Simulation summary

Within PBE0-D3(BJ)//ωB97X-D3(BJ), the gas-phase DEA reaction GeFBr2 + e⁻ → GeFBr⁻ + Br (remark: not checked against measurements) is found to have a reaction threshold energy from thermochemistry at 0 K of 0.17 eV.
Within r2SCAN+rVV10, wurtzite AlN alloyed with Zn and Hf at 16.7% and 16.7% of the cation sites, respectively (σ = 0, Al32Zn8Hf8N48 SQS (one configuration), homogeneous P reversal, wurtzite → h-BN-like → inverted wurtzite) (remark: not checked against measurements) is found to have a ferroelectric switching energy barrier of 162.3 meV per formula unit, a relative energy of the reversed state (initial state = 0, dopants not redistributed) of -8.1 meV per formula unit and a spontaneous polarization Ps (half the switched charge along c) of 120.5 μC/cm2.